Simulation summary

MgCdZnO$_3$ (P$\bar{3}$m1, no. 164), under uniaxial strain of -1% in the [0001] direction; r²SCAN+D4; ε(0) 17
Na$_2$LaBiTeS$_3$ (Pm, no. 6); DFT-r2SCAN; ε(0) 27
LiAuS (Cmme, no. 67); DFT-PBEsol; ε(0) 10
zincblende ZnSe, under uniaxial strain of -3% in the [001] direction; r²SCAN+D3(BJ)-ATM; ε(0) 9; vs expt.: unstrained ZnSe (zincblende, F-43m): static permittivity = 9.2